crystal	space group	case	functional	result
tetragonal Co$_3$NiSi$_8$	I4/mmm	biaxial ε$_∥$ = +1%, (001) plane	PBE	average DOS within approximately ±0.4 eV of the Fermi level 0.277 states/eV per atom; elastic strain energy 1.679 meV/atom; half-trace of the in-plane stress tensor (compression negative) 2.120 GPa
312 MAX phase C$_2$GeTi$_3$	-	-	LDA	average DOS within approximately ±0.4 eV of the Fermi level 0.322 states/eV per atom